Calculated properties

At the RPBE level, one Ti adatom at the A step of Pd(111), the step with a square microfacet (remark: the same calculation in r2SCAN+rVV10 missed its lab check on barriers; the adatom is metastable, as it's lower once it enters or rearranges the surface; the slab's magnetism may be an artefact) shows a Ehrlich-Schwoebel barrier by exchange (descent saddle less terrace saddle) of 0.130 eV.